Calculated properties

| Crystal | Case | Theory | Remark | Result |
|---|---|---|---|---|
| dehydrated amorphous SiO2 surface exposing strained silicon atoms and bearing 1.4 free OH groups per square nanometer | C atom (in C9H24N3Zr; bonded to 2 H, N and C; C-N 1.47 Å, C-C 1.53 Å) of reacted Zr(NEtMe)4 (split into C9H24N3Zr (on O and Si) and C3H8N (on Si)), adsorption density 0.69 nm⁻² | HSE06 ΔSCF on r²SCAN+rVV10 geometries | not checked against measurements; one small patch, and a learned potential made the glass; the surface is metastable, as it has a lower form; other products may be lower | core-level C 1s binding-energy shift (relative to C bonded to 2 H, N and C in gaseous Zr(NEtMe)4) -0.43 eV |
| clean Ru(0001) | C atom (in C8H20N2Si; bonded to 3 H and C; C-C 1.52 Å; one of 3 alike) of reacted SiH2(NHtBu)2 (split into C8H21N2Si (on Ru) and H (on Ru)), adsorption density 0.63 nm⁻² | RPBE ΔSCF on r²SCAN+rVV10 geometries | not checked against measurements; other products may be lower | core-level C 1s binding-energy shift (relative to C bonded to 3 H and C in gaseous SiH2(NHtBu)2, after adding the adsorbate-free surface's work function) -0.79 eV |